Compound & Space group & Method & Result \\
\hline
Os(0001) on N-ended Ta2N(11−21) (ε-Fe2N structure) & - & r2SCAN+rVV10 & work of separation W_sep 3.47 J/m^2; work of adhesion (limited to the metal's work of cohesion) 3.47 J/m^2; contact angle θ 92.7 °; equilibrium interface separation deq 1.62 Å \\
Hf₄GaC₂ & Cmcm, no. 63 & DFT-r2SCAN & minimal coincident interface area (MCIA) with 4H-SiC(0001) at 2% tolerance 156 Å²; ε_misfit on 4H-SiC(0001) (best simple lattice match) 8.7 % \\